Calculated properties

When monoclinic AgMnNaTe$_2$ [Cm] is calculated with DFT (LDA), the net spin moment is 0.00 Bohr magnetons per atom.